DFT results

| formula | symmetry | case | method | remark | result |
|---|---|---|---|---|---|
| rock-salt Al0.75Sc0.25N co-doped with 4.17 at.% Ca and 4.17 at.% Hf (cation basis) | - | cell and ions relaxed to zero stress, single Al32Sc12Hf2Ca2N48 SQS cell | DFT-LDA | the same calculation in r2SCAN+rVV10 missed its lab check | E − Ewz 43.7 meV per formula unit |
| trigonal Ta2C | P-3m1 | Cl bound to the Ta vacancy, Cl adjacent to 3 Ta and 3 C | r²SCAN+rVV10 on rescaled r²SCAN geometries | not checked against measurements; the lowest interstitial has a host atom off its site, which may take a high barrier to reach; in the undisturbed crystal it would dissolve less, bind to vacancies more strongly and perhaps move faster | vacancy trapping energy of interstitial chlorine neglecting zero-point energy (positive when trapping is favorable) 6.07 eV; Eb(Cl–vacancy) for interstitial Cl (positive = bound, incl. r²SCAN ZPE) 6.08 eV |
| α-quartz SiO2 | P3221 | Ga on Si's site next to S on O's site, charge 0, spin 1/2, about C1 symmetry | DD-PBE0 on HSE06 geometries | - | total gallium spin population -0.01 electrons; total oxygen spin population 0.12 electrons; total sulfur spin population 0.88 electrons; total silicon spin population 0.01 electrons |
| a-InGaO (In:Ga = 3:1) | - | O atom (bonded to 2 In and 1 Ga at 1.82 to 2.25 Å), quenched sample no. 7, free of defects | r²SCAN with semicore states | such values missed their lab check; a learned potential made the glass | ¹⁷O quadrupolar coupling constant C_Q 5.07 MHz |
| hexagonal Ti5Si3 | P6_3/mcm | S bound to the Ti vacancy, lowest in energy of the symmetry-distinct Ti sites, S–Ti coordination number 5 | r2SCAN meta-GGA | - | S LVM energy (lowest of 3 modes, fixed host) 31 meV; intermediate ħω of the three localized S modes in a rigid host lattice 46 meV; highest vibrational mode energy ħω of S (host atoms fixed) 47 meV |
| wurtzite AlN | - | Be replacing Al next to Mg replacing Al, lowest formation energy configuration for each q | HSE06 hybrid DFT | not checked against measurements | lowest principal value of the force dipole tensor at defect charge q = -1, Fermi level at the top of the valence band (positive when it dilates the crystal) -7.2 eV; intermediate principal component of the defect elastic dipole in charge state -1, Fermi energy at the valence-band maximum, positive for a defect that expands the host 6.1 eV; highest elastic dipole principal value for the defect with charge -1, Fermi level at the top of the valence band (expansion positive) 6.7 eV |
| CoCp(CO)2 adsorbed on bare GaN(10-10) | - | adsorbed without dissociation, 1.01/nm² | ωB97M-V//r²SCAN+rVV10 | not checked against measurements | E_ads (negative for stable adsorption) -2.69 eV |
| the reaction MoCl5* + SiI3* → MoCl4* + SiClI3* on Si-terminated hexagonal MoSi2(10-11) | - | - | rev-vdW-DF2 | this method missed its lab check; the surface itself rearranges; an adsorbate has partly split; the path may rise further; a much lower path may exist; only an estimate, as no saddle converged | activation energy Ea (reference: reactants adsorbed separately) 1.75 eV |
| polar orthorhombic (Pca21) Hf0.5Zr0.5O2 with Y on 12.5% of the cation sites and compensating vacancies on 3.12% of the O sites | - | (001) film at -2% biaxial strain, one quasi-random Hf14Zr14Y4O62 cell, lowest unconstrained path found for polarization reversal in 32 formula units | r²SCAN+rVV10 | not checked against measurements | ferroelectric switching barrier 51.9 meV per formula unit |
| AlN (P63mc) with As on 2.78% of the N sites (1.3×10²¹ cm⁻³) | - | periodic array of neutral dopants, at the undoped r2SCAN lattice, no spin-orbit coupling | r2SCAN meta-GGA | not checked against measurements | shift of the conduction band minimum on doping, referenced to the host atomic cores -0.018 eV; spectral weight PKm(k) of the conduction band edge state 91 %; As character of the CBM 0.7 % |
| bare β-Ga2O3 (010) surface | - | N atom (bonded to 2 C and Si, and to Ga of the surface) of intact adsorbed SiMe3(NMe2), adsorbed at a surface density of 0.73 × 10¹⁴ per cm² | PBEsol ΔSCF on r²SCAN+rVV10 geometries | its lab check passed, but had no case like this; the surface is metastable, as it has a lower form | N 1s BE (vs. E_vac of the adsorbate-free surface, one-point calibration to experiment) 405.70 eV |
| K at an Ti site in a-TiB2 | - | averaged over sites | r2SCAN meta-GGA | not checked against measurements; a learned potential made the glass; sites were chosen for an easy hop of the host's atom | migration barrier into a neighboring Ti vacancy 0.71 eV |
| Co substituting for Ru at the coincidence interface of RuAl(110) with O-terminated α-quartz SiO2(0001) | - | most stable site, one solute atom per 1.26 nm², matched at 10:6 surface cells, rotated by 0°, SiO2 strained by 1.1% and -1% | r2SCAN meta-GGA | an idealized interface, with no sites tried inside the SiO2; the partner has distorted; the host has moments that may be an artifact; the interface was relaxed in a higher electronic state | nearest O neighbor distance of the Co solute 2.01 Å; nearest Ru neighbor distance of the Co solute 2.42 Å; nearest Al neighbor distance of the Co solute 2.53 Å; Bader charge of the cobalt solute -0.16 e; Hirshfeld magnetic moment of the Co solute 1.88 μB; Voronoi volume of the Co solute 14.7 Å3 |
| diamond(111) with each outermost C atom bearing one H | - | ordered monolayer of the alkene C6H12 (C-H* + R-CH=CH2 → C-CH2CH2R*, R = butyl), 4.56 molecules/nm², 1 per cell | optB88-vdW on rev-vdW-DF2 geometries | this kind of calculation missed its lab check; such changes were mostly too negative | work function change upon coating (vacuum level shift, no band bending) -0.41 eV |
| reaction of MoOCl4(g) with 4 Al(CH3)3(g) to give Mo(s), 4 Al(CH3)2Cl(g), CO(g) and 3 CH4(g) | - | - | rev-vdW-DF2 | this method missed its lab check, putting depositions too far uphill | ZPE-uncorrected reaction energy (electronic energies only) -3.91 eV; ΔG at 200 °C with each gas at 1 bar -5.66 eV; ΔG at 300 °C with each gas at 1 bar -6.02 eV; ΔG at 400 °C with each gas at 1 bar -6.37 eV |
| zinc blende AlN with Be on 8.33% of the cation sites and Ge on 8.33% of the cation sites | - | stress-free, one quasi-random Al40Be4Ge4N48 cell | HSE06 on r²SCAN+rVV10 geometries | this method missed its lab check | calculated band-gap energy (counting any defect levels) 3.98 eV |
| clean Cu(111) surface | - | band of the bend of CH bonded to two C and Cu (the 7th highest in wavenumber of 8 such; 2 modes per cell) at the reacting site after the step RuCp2 → Ru(C5H5)* + C5H5*, cell area 0.9 nm² | rev-vdW-DF2 | such values missed their lab check in r2SCAN+rVV10; the product may have lower forms | intensity-weighted average harmonic wavenumber 721 cm-1 |
| ordered Hf0.5Zr0.5O2 | Pc | La replacing Hf next to a H interstitial defect, polar orthorhombic phase, Hf and Zr in alternate (001) planes, charge -1, spin 1/2, about C1 symmetry, nucleus: O with 2 Zr at 2.11 to 2.30 Å and 2 Hf at 2.13 to 2.20 Å, 2.3 Å from the atom with the most spin | HSE06 hybrid DFT | this charge is never the stable one | a_iso(¹⁷O) -6.98 MHz; axial component of the ¹⁷O hyperfine tensor, (A∥ − A_iso)/2 -3.18 MHz; ¹⁷O CQ -1.12 MHz; quadrupole asymmetry parameter 0.70; atomic spin population (Voronoi partitioning) 0.031 electrons; PAW-sphere s spin population of the atom 0.001 electrons |
| OH⁻-mediated Si–O bond scission in the SiO2 model cluster SiF3-OSiF3 in water | - | 1 M etchant, 3 more waters treated explicitly, associative channel | LC-ωPBE-D3(BJ)/SMD//B3LYP-D4 | this method missed its lab check; the change with temperature is unreliable | base-10 logarithm of the per-bond Eyring rate in s⁻¹ at 80 °C and an etchant concentration of 1 mol L⁻¹ 5.2 |
| MgO/ZnO superlattice (rock salt, (111) orientation) | - | sublayers of 2 and 2 cation planes, respectively, stress-free R-3m structure | DFT (PBEsol) | not checked against measurements | calculated band-gap energy 2.23 eV |
| [TeOF(OH)2]- (solvent: water) | - | singlet, see-saw structure | B3LYP-D4/C-PCM with no outer waters | - | internuclear distance between the most positively charged H and the O bonded to it 0.974 Å; zero-point energy (ZPE) 77.1 kJ/mol; co-ordination number of the tellurium centre 4 |
| Ta4N5 | I4/m | Cd on Ta's site | PBEsol on r²SCAN geometries | not checked against measurements | defect formation energy of dissolved Cd, chemical potentials fixed by bulk Cd and bulk Ta 5.19 eV |
| TaN | P-62m | Mg migration by the vacancy mechanism, on Ta's site, paired with a vacancy of Ta | r2SCAN meta-GGA | not checked against measurements; may not be converged with the cell's size | Eb(solute–vacancy), with Eb > 0 for attraction -0.50 eV |
| H interstitial in amorphous In-Si-Zn-O (In:Si:Zn = 3:1:2) | - | q = -1, hydroxyl site: O coordinated by Zn (2.03 Å), Zn (2.05 Å), In (2.26 Å), next O 1.58 Å away from H | r2SCAN meta-GGA | a learned potential made the glass; this method's wavenumbers just missed their lab check | O-H stretching mode frequency (harmonic) 2508 cm-1; d(O–H) 1.028 Å; net charge on H by Bader partitioning 0.62 e |
| the reaction SiHCl3* → SiCl3* + H* on Si-terminated tetragonal WSi2(112) precovered with 6.4 Br per nm² | - | 1.24 nm² cell | rev-vdW-DF2 | the layer has a lower arrangement that the search missed; the barrier may be too high, as the path starts above the reactants' lowest state; the surface itself rearranges; the layer rearranges into a higher form than its reference, and a lower one may exist | Si-H bond length in the transition state (breaking bond) 1.68 Å; rigid-slab imaginary frequency at the first-order saddle point, given as a positive number 259 cm-1; net atomic Bader charges summed over the adsorbate in the transition state -0.28 e; zero-point vibrational energy correction to the forward reaction barrier -0.10 eV |
| zinc-blende InP | - | Pt replacing In, total magnetic moment 3 μB for q = 0 and 2 μB for q = -1 | HSE06 + one-dimensional multiphonon theory | the spin is unsure; from an extrapolated curve; other routes probably dominate; such values missed their lab check badly, and real capture can be far faster | hole capture cross-section σp at 300 K via direct multiphonon emission, defect charge q = -1 before capture 4.2e-19 cm²; hole capture cross-section σp at 150 K via direct multiphonon emission, defect charge q = -1 before capture 1.7e-21 cm²; hole capture cross-section σp at 450 K via direct multiphonon emission, defect charge q = -1 before capture 9.9e-18 cm²; Cp (300 K, direct multiphonon capture, defect charge q = -1 before capture) 5.9e-12 cm³/s; apparent activation energy Eσ for hole capture at charge -1, from the cross-section near 300 K 0.21 eV |
| γ-InSe (R3m) doped with N on 2% of the Se sites (3.4×10²⁰ cm⁻³) | - | bulk, supercell with neutral dopants, site next to 3 In in the lower (−z) half-layer, fixed undoped r2SCAN+rVV10 lattice, Wyckoff site symmetry 3m, spin-orbit coupling omitted | LAK on r²SCAN+rVV10 geometries | not checked against measurements; another form is close in energy, and other methods may prefer it; its carriers are neither clearly free nor bound; the valence band edge is ill-defined | calculated band center of the minority-spin N p states within the gap relative to E_VBM 0.17 eV; calculated lower edge of the minority-spin N p in-gap level relative to the valence band maximum 0.11 eV; calculated E_top of the minority-spin N p gap level − E_VBM 0.20 eV; fractional occupation of the minority-spin N p level within the gap 1.0 %; localisation on N of the minority-spin N p defect level in the gap 37 % |
| clean (-111)-oriented monoclinic ZrO2 surface | - | N atom (bonded to 2 C and Zr, and to Zr of the surface; one of 2 alike) of intact adsorbed Zr(NEtMe)4, adsorbed at a surface density of 0.75 × 10¹⁴ per cm² | PBEsol ΔSCF on r²SCAN+rVV10 geometries | not checked against measurements | N 1s core-electron binding energy shift ΔCEBE relative to N with 2 C and Zr as bonded neighbours in Zr(NEtMe)4 vapour -0.14 eV |
| amorphous InGaZnO4 (a-InGaZnO4) | - | O atom (of those within 4 Å) whose 1s level changes most at interstitial H (charge -1) | r2SCAN meta-GGA | such values missed their lab check; a learned potential made the glass; some sites aren't minima in HSE06; some sites include a lasting rearrangement of the glass; most sites probably have a lower form | ¹⁷O C_Q magnitude (mean of 66 sites) 3.62 MHz; min abs(C_Q) of ¹⁷O over 66 sites 1.09 MHz; greatest magnitude of C_Q = e²qQ/h for ¹⁷O among 66 sites 6.10 MHz; site-to-site variation in the absolute ¹⁷O quadrupole coupling constant C_Q (1σ, 66 sites) 1.35 MHz; unsigned ¹⁷O QCC (C_Q), avg. of the 4 O(2 Ga, 1 Zn) sites 5.12 MHz |
| a-InZnO (In:Zn = 2:1) | - | In atom (bonded to 5 O; 3.86 Å from the defect) at an O vacancy (charge 0; the missing O was bonded to 1 In and 2 Zn; nearest metals Zn at 1.7 Å, In at 1.8 Å, Zn at 2.4 Å, In at 3.5 Å and In at 3.5 Å) | r2SCAN meta-GGA | such values missed their lab check, which had only other elements; a learned potential made the glass; includes a lasting rearrangement of the glass | quadrupole coupling constant C_Q of ¹¹⁵In 307 MHz; η (EFG) 0.52 |
| h-BN | P6_3/mmc | N-on-B antisite next to O replacing N, at the measured lattice, charge +1, Cs symmetry, atom: the defect's O, with 2 B as neighbours | r2SCAN meta-GGA | - | largest principal self-force constant with all other atoms frozen 49.8 eV/Å²; intermediate principal value of the onsite force-constant tensor Φii (all other atoms clamped) 26.5 eV/Å²; smallest eigenvalue of the on-site force-constant matrix with all other atoms held fixed 9.37 eV/Å² |
| otherwise H-covered Si(001)-2×1 | - | band of the Si-Cl stretch of Cl bonded to Si (one mode per cell) at the reacting site before the step Cl* + H* → HCl(g) (with one atom from each of two neighbouring top atoms that aren't dimerised (SiH-Cl and SiH-H); each site atom also has an outer H), 2.4 nm² cell | rev-vdW-DF2 | - | harmonic frequency ω 510 cm-1 |